r2SCAN gives the (20-1) surface of BaCa7Mn15BeP16 (Cm) a surface energy γ of 0.69 J m⁻².
r2SCAN predicts that the (01-12) surface plane of rhombohedral Dy2W3O12 (No. 167) has a surface energy γ of 0.40 J m⁻².
r2SCAN gives the (010) surface plane of orthorhombic Cs2B3C13 (No. 25) a surface energy γ of 0.31 J m⁻².
r2SCAN predicts that the (010) surface of InAlSiO5 (Pnma) has a surface energy γ of 0.96 J m⁻².
r2SCAN gives the (103) surface plane of tetragonal MgBeTe2 (No. 122) a surface energy γ of 0.49 J m⁻².
r²SCAN+rVV10 predicts that the (301) surface plane of orthorhombic RbAg2NbS4 (No. 23) has a surface energy γ of 0.32 J m⁻².
r2SCAN predicts that the (02-21) surface plane of rhombohedral Zr2Fe3Co (No. 166) has a surface energy γ of 2.33 J m⁻².
r²SCAN+rVV10 predicts that the (001) surface plane of tetragonal Sr4As2O (No. 139) has a surface energy γ of 0.66 J m⁻².